spinel CdAl2S4 (Fd-3m); LDA; reciprocal of the direction-averaged inverse hole effective mass: 0.665 m_e
InF3 (indium fluoride) (R-3c); GLLB-SC (remark: doubtful); reciprocal of the direction-averaged inverse hole effective mass: 2.838 m_e
rock-salt BaS (Fm-3m), +0.75% biaxial strain in the (111) plane; revPBE; reciprocal of the direction-averaged inverse hole effective mass: 0.609 m_e; energy relative to the unstrained structure: 0.810 meV/atom; mean in-plane stress (negative in compression): 0.502 GPa
zinc-blende HfC; PBEsol (remark: doubtful: the gap is so narrow that the bands may be inverted); reciprocal of the direction-averaged inverse hole effective mass: 0.726 m_e
zinc-blende GaP (F-43m); LDA; reciprocal of the direction-averaged inverse hole effective mass: 0.191 m_e [observed: hole mass 0.6 m_e (single value)]
matlockite-type CaFCl, +3% biaxial strain parallel to (001), zero out-of-plane strain; PBEsol (remark: doubtful); reciprocal of the direction-averaged inverse hole effective mass: 1.620 m_e
hexagonal K3Sb; PBEsol (remark: doubtful); reciprocal of the direction-averaged inverse hole effective mass: 1.319 m_e
La2O2Te (I4/mmm), +3% (001) biaxial strain; PBEsol (remark: doubtful); reciprocal of the direction-averaged inverse hole effective mass: 0.520 m_e
BN (P-6m2), -4.5% biaxial strain in the (0001) plane; optB88-vdW (remark: doubtful); reciprocal of the direction-averaged inverse hole effective mass: 0.868 m_e
Li3Sb (lithium antimonide) (Fm-3m), uniaxially strained by +1.6% along [110]; GLLB-SC; reciprocal of the direction-averaged inverse hole effective mass: 0.314 m_e
Ca3NSb (Pm-3m), on the lattice of Ca3NBi; PBEsol; reciprocal of the direction-averaged inverse hole effective mass: 0.148 m_e
HfNiGe (hafnium nickel germanide) (F-43m); vdW-DF-cx; reciprocal of the direction-averaged inverse hole effective mass: 0.542 m_e; VRH shear modulus G: 77.51 GPa; Hill-averaged Young's modulus: 196.9 GPa; c11: 248.3 GPa; c12: 90.31 GPa
SnSiO4 (I-4), -3.6% uniaxial strain along [001]; r2SCAN (remark: doubtful); reciprocal of the direction-averaged inverse hole effective mass: 4.344 m_e
zinc-blende AlAs, uniaxially strained by -3% along [111]; TASK; reciprocal of the direction-averaged inverse hole effective mass: 0.306 m_e
cubic K3Bi, using the K3Sb cell parameters; PBEsol+D3(BJ); reciprocal of the direction-averaged inverse hole effective mass: 0.206 m_e
NaNSiO (R3m); r2SCAN (remark: doubtful: the gap is so narrow that the bands may be inverted); reciprocal of the direction-averaged inverse hole effective mass: 1.066 m_e